α-cristobalite SiO2(101) with 4.9 single silanols per nm², reaction O-V(NMe2)3* + H2O + H2O → O-V(NMe2)2(OH)* + HNMe2 + H2O (co-reactant's ligand exchange; following O-H* + V(NMe2)4 → O-V(NMe2)3* + HNMe2; the grafted V is bonded to one O of the surface), 1.63 nm² cell
functional: transition-state theory on r2SCAN+rVV10
remark: this method missed its lab check on barriers; the products lie above the transition state; the reference surface isn't in its lowest form; the reference surface relaxed to a lower form
log10(k/s⁻¹) from the adsorbed state at 100 °C: 8.6
log10(k/s⁻¹) from the adsorbed state at 200 °C: 8.8
log10(k/s⁻¹) from the adsorbed state at 300 °C: 8.9
log10(k/s⁻¹) from the adsorbed state at 400 °C: 8.9